First-principles data

Within r²SCAN, a Ga atom (bonded to 4 O; 3.50 Å from the defect) at an O vacancy holding two H (charge +2; as one H on metal and a hydroxyl; the missing O was bonded to 2 In and 1 Ga; nearest metals Ga at 1.9 Å, In at 2.3 Å, In at 2.3 Å, Ga at 3.6 Å and In at 3.7 Å) in a-InGaO (In:Ga = 1:1) (remark: not checked against measurements; a learned potential made the glass; without the cell's charged background, about 0.2 eV higher per unit of positive charge; with the core hole its sign may differ) is found to have an initial-state ΔBE(Ga 1s) vs. the Ga mean in the defect-free film of 0.07 eV and a defect-induced initial-state shift in the Ga 1s binding energy of the same atom of 0.00 eV.
Within r²SCAN, a Ga atom (bonded to 4 O; 3.52 Å from the defect) at an O vacancy holding one H (charge +1; as H on metal; the missing O was bonded to 3 In and 1 Ga; nearest metals Ga at 1.9 Å, In at 2.5 Å, In at 2.5 Å, In at 2.6 Å and Ga at 3.3 Å) in amorphous InGaZnO4 of low density (5.53 g/cm³) (remark: not checked against measurements; a learned potential made the glass; without the cell's charged background, about 0.2 eV higher per unit of positive charge; with the core hole its sign may differ) is found to have an initial-state ΔBE(Ga 1s) vs. the Ga mean in the defect-free film of -0.32 eV and a defect-induced initial-state shift in the Ga 1s binding energy of the same atom of 0.01 eV.
A Ga atom (bonded to 4 O and 1 H; to 4 O without the defect; 1.85 Å from the defect) at interstitial H (charge -1; as H on metal; nearest metals Ga at 1.6 Å, Ga at 1.9 Å, Ga at 2.8 Å, Ga at 2.9 Å and Ga at 2.9 Å) in amorphous Ga2O3 was studied in r²SCAN (remark: not checked against measurements; a learned potential made the glass; usually not the lowest form at this charge; without the cell's charged background, about 0.2 eV higher per unit of positive charge; with the core hole its sign may differ), where its initial-state ΔBE(Ga 1s) vs. the Ga mean in the defect-free film equals 0.08 eV and its defect-induced initial-state shift in the Ga 1s binding energy of the same atom equals 0.04 eV.
Within r²SCAN, a Ga atom (bonded to 4 O; 3.92 Å from the defect) at an O vacancy holding two H (charge +2; as one H on metal and a hydroxyl; the missing O was bonded to 2 Ga and 1 Zn; nearest metals Ga at 1.4 Å, Zn at 1.9 Å, Ga at 2.3 Å, Zn at 3.6 Å and Zn at 3.6 Å) in a-GaZnO (Ga:Zn = 1:5) (remark: not checked against measurements; a learned potential made the glass; includes a lasting rearrangement of the glass; without the cell's charged background, about 0.2 eV higher per unit of positive charge; with the core hole its sign may differ) is found to have an initial-state ΔBE(Ga 1s) vs. the Ga mean in the defect-free film of 0.20 eV and a defect-induced initial-state shift in the Ga 1s binding energy of the same atom of -0.33 eV.
A Ga atom (bonded to 4 O; 3.18 Å from the defect) at interstitial H (charge -1; as H on metal; nearest metals In at 1.9 Å, In at 2.0 Å, Ga at 2.8 Å, Ga at 3.2 Å and In at 3.4 Å) in a-InGaO (In:Ga = 3:1) was studied in r²SCAN (remark: not checked against measurements; a learned potential made the glass; usually not the lowest form at this charge; without the cell's charged background, about 0.2 eV higher per unit of positive charge; with the core hole its sign may differ), where its initial-state ΔBE(Ga 1s) vs. the Ga mean in the defect-free film equals 0.03 eV and its defect-induced initial-state shift in the Ga 1s binding energy of the same atom equals -0.04 eV.
A Ga atom (bonded to 4 O; to 5 O without the defect; 2.27 Å from the defect) at an O vacancy (charge +2; the missing O was bonded to 3 Ga and 1 Zn; nearest metals Ga at 2.1 Å, Ga at 2.3 Å, Ga at 2.8 Å, Zn at 2.9 Å and Ga at 3.1 Å) in a-GaZnO (Ga:Zn = 5:1) was studied in r²SCAN (remark: not checked against measurements; a learned potential made the glass; includes a lasting rearrangement of the glass; without the cell's charged background, about 0.2 eV higher per unit of positive charge; with the core hole its sign may differ), where its initial-state ΔBE(Ga 1s) vs. the Ga mean in the defect-free film equals 0.15 eV and its defect-induced initial-state shift in the Ga 1s binding energy of the same atom equals 0.37 eV.
A Ga atom (bonded to 5 O; 2.65 Å from the defect) at interstitial H (charge -1; as a hydroxyl; nearest metals Zn at 2.2 Å, Ga at 2.5 Å, Ga at 2.7 Å, In at 2.8 Å and Ga at 3.0 Å) in non-crystalline In–Ga–Zn oxide with [In]:[Ga]:[Zn] = 1:3:2 was studied in r²SCAN (remark: not checked against measurements; a learned potential made the glass; it may ionize in a larger cell; metals trap two of the electrons, and in HSE06 such forms are almost never as stable as charge +1; includes a lasting rearrangement of the glass; without the cell's charged background, about 0.2 eV higher per unit of positive charge; with the core hole its sign may differ), where its initial-state ΔBE(Ga 1s) vs. the Ga mean in the defect-free film equals -0.35 eV and its defect-induced initial-state shift in the Ga 1s binding energy of the same atom equals -0.27 eV.
Within r²SCAN, a Ga atom (bonded to 4 O; 2.81 Å from the defect) at an O vacancy (charge 0; the missing O was bonded to 1 In and 2 Ga; nearest metals In at 1.5 Å, Ga at 1.7 Å, Ga at 2.8 Å, Zn at 3.2 Å and Zn at 3.3 Å) in non-crystalline In–Ga–Zn oxide with [In]:[Ga]:[Zn] = 2:1:1 (remark: not checked against measurements; a learned potential made the glass; with the core hole its sign may differ) is found to have an initial-state ΔBE(Ga 1s) vs. the Ga mean in the defect-free film of -0.07 eV and a defect-induced initial-state shift in the Ga 1s binding energy of the same atom of 0.08 eV.